| Formula | Symmetry | Functional | Bulk elastic modulus [GPa] |
|---|---|---|---|
| Ti2CrIr | P4/mmm | DFT (PBEsol) | 220 |
| Sr2Al2O5 | Ima2 | rigid-ion Morse (force field) | 133 |